First-principles data

B3 In1 N2 P2 [P-6m2] by LDA -> formation energy 0.48 eV per atom
Pt3IrAl4 [R3] by LAK -> density of states within about 0.2 eV of the Fermi level 0.428 states/eV per atom
RhCo [P-6m2], +2.4% biaxial strain in the (10-10) plane by GGA-PBEsol -> net magnetic moment 1.23 μB per atom
Hg1 Pb3 Se1 Te3 [R3m] by PET-OMat-S (machine-learned potential) (remark: without LO-TO splitting) -> highest zone-center phonon frequency 138 cm⁻¹
Ag1 Al1 Na4 Sn2 [C2/m] by LDA (remark: doubtful) -> density of states within about 0.2 eV of the Fermi level 0.152 states/eV per atom
Cs1 I6 Rb1 Sn1 [F-43m], -0.75% biaxial strain parallel to (111) by GGA-PBEsol -> volume 41.8 Å³ per atom
Ba3 O9 Ti2 Zr1 [Amm2], +1% biaxial strain parallel to (001) by r2SCAN+D3(BJ)-ATM -> volume 13.6 Å³ per atom
Hf1 O8 Ta2 Ti1 [Pm], at 8 GPa by HSE -> largest spin moment on one atom 0.856 μB
N4 Nb1 Ti3 [R-3m], +4.5% (0001) biaxial strain, out-of-plane dimension fixed by PET-OMat-S (machine-learned potential) -> energy relative to the unstrained cell 69.34 meV/atom, mean in-plane stress, positive in tension 22.68 GPa
pyrite-type rhodium ditelluride by r²SCAN -> lattice constant a 6.500 Å, density 8.660 g/cm³, mean distance to the nearest neighbour 2.684 Å [observed: a = 6.441 Å (pyrite, low-temperature form), density = 8.89 g/cm³ (pyrite, polycrystal, X-ray density from lattice parameter)]
ordered Ge0.125Si0.875 [Amm2], -0.5% biaxial strain parallel to (100) by GFN1-xTB (tight binding) (remark: doubtful: the gap is so narrow that the bands may be inverted) -> mean electron effective mass 0.29 electron masses
wurtzite indium monophosphide [P63mc] by r²SCAN -> shear modulus (Hill average) 34.30 GPa, Young's modulus (Hill average) 88.11 GPa, elastic constant C11 117.8 GPa, elastic constant C12 48.95 GPa, elastic constant C13 35.98 GPa [observed: InP (F-43m): shear modulus = 34 GPa, Young's modulus = 86 GPa]
ordered Si1.5Ge0.5C [P3m1], at 4 GPa by LDA (remark: doubtful: the average over energy may be far from the value at the Fermi level itself, and can even change the other way) -> density of states within about 0.4 eV of the Fermi level 0.216 states/eV per atom
ZrS2 [P-3m1], -1.5% biaxial strain in the (0001) plane by PBE+D3(BJ) -> strain normal to the (0001) plane 0.552 %
GeZnSi2O6 [R3] by SevenNet-l3i5 (machine-learned potential) (remark: doubtful: it relaxed to a cell whose proportions differ from the given one's by over 8%; without LO-TO splitting) -> highest zone-center phonon frequency 756 cm⁻¹
21R-SiC [R3m] by r²SCAN -> hole mass (harmonic mean over directions) 0.599 m_e [observed: SiC (α, P63mc): hole mass = 1 m_e (weighted average)]